DFT results

ωB97M-V/SMD//B3LYP-D4 predicts that the fourth transition state in the aqueous cleavage of the Si-N bond of Si(NH2)3-NHSiH3 (a cluster model of silicon nitride) by HF with H3PO4 (3 further explicit waters, etchant at 1 mol/L, its parts already together, associative path; at this point: H transfer) has a Wiberg bond index of the Si–N bond to the leaving group of 0.57 and an IAO charge on the leaving N of -1.07 e. ωB97M-V/SMD//B3LYP-D4 gives the fifth intermediate in the aqueous cleavage of the Si-N bond of Si(NH2)2(OH)-NHSiH3 (a cluster model of silicon nitride) by acid hydrolysis with H3O⁺ (4 further explicit waters, etchant at 1 mol/L, associative path; at this point: adduct) a Wiberg bond index of the Si–N bond to the leaving group of 0.42, an intrinsic atomic orbital (IAO) charge on the Si center of 1.77 e and an IAO charge on the leaving N of -0.92 e. ωB97M-V/SMD//B3LYP-D4 gives the second intermediate in the aqueous cleavage of the Si-N bond of Si(NH2)(OH)2-NHSiH3 (a cluster model of silicon nitride) by two HF (3 further explicit waters, etchant at 1 mol/L, its parts already together, associative path; at this point: adduct) a Wiberg bond index of the Si–N bond to the leaving group of 0.45, an intrinsic atomic orbital (IAO) charge on the Si center of 1.89 e, an IAO charge on the leaving N of -0.94 e and a Wiberg bond order (WBO) of the new silicon–fluorine bond of 0.56. ωB97M-V/SMD//B3LYP-D4 gives the second transition state in the aqueous cleavage of the Si-N bond of Si(NHSiH3)(NH2)2-NH2 (a cluster model of silicon nitride) by two HF (3 further explicit waters, etchant at 1 mol/L, its parts already together, associative path; at this point: 2 H transfers) a Wiberg bond index of the Si–N bond to the leaving group of 0.75, an intrinsic atomic orbital (IAO) charge on the Si center of 1.78 e and an IAO charge on the leaving N of -1.00 e. ωB97M-V/SMD//B3LYP-D4 predicts that the second transition state in the aqueous cleavage of the Si-N bond of Si(OSiH3)(NH2)2-NHSiH3 (a cluster model of silicon oxynitride) by H2F3⁻ (3 further explicit waters, etchant at 1 mol/L, associative path; at this point: H transfer) has a Wiberg bond index of the Si–N bond to the leaving group of 0.80, an intrinsic atomic orbital (IAO) charge on the Si center of 1.81 e and an IAO charge on the leaving N of -1.18 e. ωB97M-V/SMD//B3LYP-D4 gives Si(OH)3–NHSi(NH2)3 in aqueous solution (unreacted, with the bond to be attacked shown as a dash) a Wiberg bond index of the Si–N bond to the leaving group of 0.78, an intrinsic atomic orbital (IAO) charge on the Si center of 1.90 e, an IAO charge on the leaving N of -1.22 e, a highest occupied molecular orbital (HOMO) energy of -9.417 eV and a LUMO level (possibly a diffuse orbital) of 0.609 eV. ωB97M-V/SMD//B3LYP-D4 predicts that the first intermediate in the aqueous cleavage of the Si-N bond of SiF3-N(SiH3)2 (a cluster model of silicon nitride) by water (helped by acetic acid) (3 further explicit waters, etchant at 1 mol/L, associative path; at this point: adduct) has a Wiberg bond index of the Si–N bond to the leaving group of 0.75, an intrinsic atomic orbital (IAO) charge on the Si center of 1.97 e, an IAO charge on the leaving N of -1.33 e and a Wiberg bond order (WBO) of the new silicon–oxygen bond of 0.59. ωB97M-V/SMD//B3LYP-D4 gives the fourth TS on the aqueous pathway for OH⁻-induced Si–N bond cleavage in the SiF3–NHSi(NH2)3 cluster representing silicon nitride (3 further explicit waters, etchant at 1 mol/L, associative path; at this point: Si-N breaks) a Wiberg bond index of the Si–N bond to the leaving group of 0.26, an intrinsic atomic orbital (IAO) charge on the Si center of 1.97 e and an IAO charge on the leaving N of -0.97 e. ωB97M-V/SMD//B3LYP-D4 predicts that the fourth intermediate in the aqueous cleavage of the Si-N bond of Si(OSiH3)(NH2)2-NHSiH3 (a cluster model of silicon oxynitride) by HF2⁻ with NH4⁺ (3 further explicit waters, etchant at 1 mol/L, its parts already together, associative path; at this point: adduct) has a Wiberg bond index of the Si–N bond to the leaving group of 0.45, an intrinsic atomic orbital (IAO) charge on the Si center of 1.82 e and an IAO charge on the leaving N of -0.94 e. ωB97M-V/SMD//B3LYP-D4 gives the first transition structure in the reaction where the HF2⁻ anion cleaves the Si–N bond of SiF3–NHSi(NH2)3 (a molecular model of silicon nitride) in water (3 further explicit waters, etchant at 1 mol/L, associative path; at this point: Si-F forms) a Wiberg bond index of the Si–N bond to the leaving group of 0.84, an intrinsic atomic orbital (IAO) charge on the Si center of 2.07 e, an IAO charge on the leaving N of -1.23 e and a Wiberg index for the partially formed Si-F bond of 0.06. ωB97M-V/SMD//B3LYP-D4 gives the aqueous-phase first transition state for Si-N bond cleavage of Si(CH3)(OH)2-NHSiH3, a SiCN cluster model, by HF2⁻ in the presence of NH4⁺ (3 further explicit waters, etchant at 1 mol/L, its parts already together, associative path; at this point: Si-F forms) a Wiberg bond index of the Si–N bond to the leaving group of 0.72, an intrinsic atomic orbital (IAO) charge on the Si center of 1.75 e, an IAO charge on the leaving N of -1.16 e and a Wiberg index for the partially formed Si-F bond of 0.21. ωB97M-V/SMD//B3LYP-D4 predicts that the third transition state in the aqueous cleavage of the Si-N bond of Si(NH2)2(OH)-NHSiH3 (a cluster model of silicon nitride) by HF (2 further explicit waters, etchant at 1 mol/L, associative path; at this point: H transfer) has a Wiberg bond index of the Si–N bond to the leaving group of 0.77, an intrinsic atomic orbital (IAO) charge on the Si center of 1.79 e and an IAO charge on the leaving N of -1.18 e.